Simulation summary

Formula	Space group	Case	Method	Result
monoclinic HfO2	P21/c	vacancy of O next to interstitial H, charge -2, at a 4-fold site of O, C1 symmetry	HSE06 at r²SCAN's lattice	bond length H-Hf (the shortest at the defect) 1.958 Å
hafnium zirconate	Pc	defect pair of an Al-on-Zr substitution and H at an interstitial site, polar orthorhombic phase, Hf and Zr in alternate (001) planes, charge -2, C1 symmetry	PBEsol at r²SCAN's lattice	bond length H-Hf (at the defect, 96-site cell, one k-point) 2.014 Å